Simulation summary

Hf2MoPt in Fm-3m / PBEsol / stiffness matrix element C44 84.85 GPa / VRH Poisson's ratio 0.301 / speed of sound (longitudinal, polycrystalline) 4.520 km/s / transverse acoustic velocity vT in polycrystalline form 2.412 km/s / Debye temperature derived from elastic moduli 309.7 K
ScKS2 in P-3m1, trigonal / PET-OMat-S+D3(BJ) (machine-learned potential) / stiffness matrix element C44 28.13 GPa / VRH Poisson's ratio 0.251 / speed of sound (longitudinal, polycrystalline) 5.905 km/s / transverse acoustic velocity vT in polycrystalline form 3.405 km/s / Debye temperature derived from elastic moduli 398.3 K
Al7Cu2 in P-31m, trigonal / PET-OMat-S (machine-learned potential) / stiffness matrix element C44 43.96 GPa / VRH Poisson's ratio 0.335 / speed of sound (longitudinal, polycrystalline) 6.108 km/s / transverse acoustic velocity vT in polycrystalline form 3.045 km/s / Debye temperature derived from elastic moduli 411.4 K
InPt2Mg in P4/mmm, tetragonal / PET-OMat-S (machine-learned potential) / stiffness matrix element C44 62.87 GPa / VRH Poisson's ratio 0.332 / speed of sound (longitudinal, polycrystalline) 3.953 km/s / transverse acoustic velocity vT in polycrystalline form 1.984 km/s / Debye temperature derived from elastic moduli 257.8 K
IrMn3Sc2 in R-3m, rhombohedral / SevenNet-l3i5 (machine-learned potential) / stiffness matrix element C44 26.64 GPa / VRH Poisson's ratio 0.376 / speed of sound (longitudinal, polycrystalline) 4.594 km/s / transverse acoustic velocity vT in polycrystalline form 2.047 km/s / Debye temperature derived from elastic moduli 279.0 K
GaCoGe in F-43m, cubic / PBEsol / stiffness matrix element C44 50.02 GPa / VRH Poisson's ratio 0.355 / speed of sound (longitudinal, polycrystalline) 5.082 km/s / transverse acoustic velocity vT in polycrystalline form 2.411 km/s / Debye temperature derived from elastic moduli 331.9 K
Al2CuRu in Fm-3m, cubic / PBEsol / stiffness matrix element C44 111.7 GPa / unscreened plasma energy averaged over polarisation directions 6.469 eV / direction-averaged ρλ 8.809 10⁻¹⁶ Ω m² / VRH Poisson's ratio 0.354
V4GaGeC2 in P-6m2 / PET-OMat-S (machine-learned potential) / stiffness matrix element C44 143.8 GPa / VRH Poisson's ratio 0.221 / speed of sound (longitudinal, polycrystalline) 7.111 km/s / transverse acoustic velocity vT in polycrystalline form 4.254 km/s / Debye temperature derived from elastic moduli 613.0 K
GaAgPdPt in P4mm, tetragonal / PET-OMat-S (machine-learned potential) / stiffness matrix element C44 56.43 GPa / VRH Poisson's ratio 0.351 / speed of sound (longitudinal, polycrystalline) 3.989 km/s / transverse acoustic velocity vT in polycrystalline form 1.913 km/s / Debye temperature derived from elastic moduli 255.6 K
In2RhPd in Fm-3m, cubic / PBEsol / stiffness matrix element C44 73.69 GPa / VRH Poisson's ratio 0.415
BiCsS2 in R3m, rhombohedral / PET-OMat-S+D3(BJ) (machine-learned potential) / stiffness matrix element C44 20.73 GPa / VRH Poisson's ratio 0.285 / speed of sound (longitudinal, polycrystalline) 3.421 km/s / transverse acoustic velocity vT in polycrystalline form 1.875 km/s / Debye temperature derived from elastic moduli 200.3 K
Sc3Pt2Au in P4/mmm / PET-OMat-S (machine-learned potential) / stiffness matrix element C44 49.23 GPa / VRH Poisson's ratio 0.353 / speed of sound (longitudinal, polycrystalline) 4.015 km/s / transverse acoustic velocity vT in polycrystalline form 1.912 km/s / Debye temperature derived from elastic moduli 241.4 K